First-principles data

We ran r²SCAN with a full core hole on an O atom (of a hydroxyl; neighbours In at 2.14 Å (which has 6 O), In at 2.17 Å (5 O); H at 0.967 Å; 0.97 Å from the defect) at interstitial H (charge +1; as a hydroxyl; nearest metals In at 2.6 Å, In at 2.7 Å, Ga at 3.0 Å, Ga at 3.1 Å and Zn at 3.1 Å) in amorphous InGaZnO4 of low density (5.24 g/cm³) (remark: such values missed their lab check; a learned potential made the glass) and found that its O K-edge onset energy relative to that of the same atom in the defect-free cell is 1.86 eV and its shift in the center of gravity of the O K-edge absorption relative to the same atom without the defect is 0.65 eV.